DFT results

| Crystal | Space group | Case | Theory | Surface energy σ [J/m^2] |
|---|---|---|---|---|
| tetragonal SnHgCu2Te4 (1 1 4) surface | I-4 | - | r2SCAN+rVV10 | 0.48 |
| MgCu5 | R32 | (0001) surface | r2SCAN meta-GGA | 1.30 |
| trigonal ordered HgSe0.75S0.25 (10-10) surface | P3221 | - | r2SCAN+rVV10 | 0.32 |
| orthorhombic VTl3Se2S2 (1 0 0) surface | Fmm2 | - | r2SCAN+rVV10 | 0.28 |
| nine-layer rhombohedral RuBaO3 (20-25) surface | - | - | r2SCAN meta-GGA | 0.99 |
| tetragonal Au5Cu7 (1 0 0) surface | P4/mmm | - | r2SCAN meta-GGA | 1.35 |
| orthorhombic RuMo2B2 (0 3 1) surface | Pnnm | - | r2SCAN meta-GGA | 2.85 |
| triclinic In3AsSe6 (0 1 0) surface | P-1 | - | r2SCAN+rVV10 | 0.26 |